DFT results

Crystal & Space group & Case & Theory & Remark & Result \\
\hline
CoSi & P213 & Ta on Co's site & RPBE & not checked against measurements; it's magnetic in only some functionals & relative formation energy of Ta (most stable site = 0) under extreme Co-rich conditions, at which a native defect forms at no energy cost 3.16 eV; relative formation energy of Ta (most stable site = 0) under extreme Si-rich conditions, at which a native defect forms at no energy cost 0.00 eV; relative formation energy of Ta (most stable site = 0) at chemical potentials midway between the two limits 1.43 eV \\
MoSi$_2$ & I4/mmm & point defect $\mathrm{Ta_{Mo}}$ & DFT-PBEsol & not checked against measurements & relative formation energy of Ta (most stable site = 0) under extreme Mo-rich conditions, at which a native defect forms at no energy cost 1.59 eV; relative formation energy of Ta (most stable site = 0) under extreme Si-rich conditions, at which a native defect forms at no energy cost 0.00 eV; relative formation energy of Ta (most stable site = 0) at chemical potentials midway between the two limits 0.00 eV \\
NiAl & Pm-3m & point defect $\mathrm{Ta_{Ni}}$ & RPBE & not checked against measurements & relative formation energy of Ta (most stable site = 0) under extreme Ni-rich conditions, at which a native defect forms at no energy cost 2.37 eV; relative formation energy of Ta (most stable site = 0) under extreme Al-rich conditions, at which a native defect forms at no energy cost 0.56 eV; relative formation energy of Ta (most stable site = 0) at chemical potentials midway between the two limits 1.46 eV \\
RuAl & Pm-3m & point defect $\mathrm{Ta_{Ru}}$ & RPBE & not checked against measurements & relative formation energy of Ta (most stable site = 0) under extreme Ru-rich conditions, at which a native defect forms at no energy cost 3.03 eV; relative formation energy of Ta (most stable site = 0) under extreme Al-rich conditions, at which a native defect forms at no energy cost 0.95 eV; relative formation energy of Ta (most stable site = 0) at chemical potentials midway between the two limits 1.99 eV \\